With LC-ωPBE-D3(BJ)/SMD//B3LYP-D4, we obtain for the aqueous B(OH)F-OSi(OH)$_3$ + H2O reaction with H$_3$PO$_4$ assistance (B-O cleavage, borosilicate glass cluster model) (3 further explicit waters, etchant at 1 mol/L, associative path) (remark: this method missed its lab check; no saddle was found, so a constrained structure stands in for it) a ΔG‡ of TS4 (B–O bond scission) measured from the separated reactants at 25 °C of 39.8 kJ/mol.
Calculations on the splitting of ZrF$_3$-OZr(OH)$_3$ (ZrO$_2$ model cluster) at the Zr–O bond by H$_2$O$_2$ (its O–O bond remaining unbroken) under aqueous conditions (3 further explicit waters, etchant at 1 mol/L, a path on which the metal first binds the new group) with LC-ωPBE-D3(BJ)/SMD//B3LYP-D4 (remark: this method missed its lab check; includes the metal's uptake of water; the metal may hold too few waters; forms with a further bridge, which can be much lower, were left out) yield a ΔG‡ of TS4 (Zr–O bond scission) measured from the separated reactants at 25 °C of -60.3 kJ/mol.
Calculations on Si-O bond breaking by H$_3$PO$_4$(aq) in SiO$_2$ modeled as a SiF$_3$-OSi(OH)$_3$ cluster (6 further explicit waters, etchant at 1 mol/L, associative path) with PBE0-D3(BJ)/SMD//B3LYP-D4 (remark: this method missed its lab check) yield a Gibbs free energy of TS4 (Si–O cleavage and H transfer) relative to the separated reactants at 25 °C of 42.7 kJ/mol and a Gibbs free energy of the product complex relative to the separated reactants at 25 °C of 17.8 kJ/mol.
Calculations on the aqueous-phase hydrolysis of the Si-O linkage by H$_3$O⁺ in the Si(OH)$_2$F-OSi(OH)$_3$ cluster representing SiO$_2$ (1 further explicit water, etchant at 1 mol/L, associative path) with LC-ωPBE-D3(BJ)/SMD//B3LYP-D4 (remark: this method missed its lab check; no saddle was found, so a constrained structure stands in for it; in ωB97M-V/SMD it lies below a neighboring minimum, so is no barrier from that side; with so few waters the separated reactants lie too high, so the etchant seems too reactive) yield a ΔG‡ of TS4 (Si–O bond scission) measured from the separated reactants at 25 °C of 87.6 kJ/mol.